With r2SCAN on HSE06 geometries, we obtain for the Li_Zn–N_O complex in monoclinic InGaZnO4 (space group No. 10) (Ga and Zn ordered in rows, charge +1, spin 1/2, on the O site with 2 Ga and 2 Zn at a mean 2.03 Å, about C1 symmetry, nucleus: Li with 4 O at 1.85 to 2.05 Å, part of the defect, 3.1 Å from the atom with the most spin) (remark: this charge is never the stable one) a ⁷Li Fermi contact coupling A_iso of -0.04 MHz, a ⁷Li dipolar hyperfine coupling T (A∥ = a_iso + 2T) of 0.61 MHz, a CQ(⁷Li) of -0.11 MHz and a N↑ − N↓ in the atom's Voronoi cell of 0.000 electrons.